Al5N2As3 in R3m; HSE03; density of states N(E) averaged over approximately E_F ± 0.2 eV: 0.049 states/eV per atom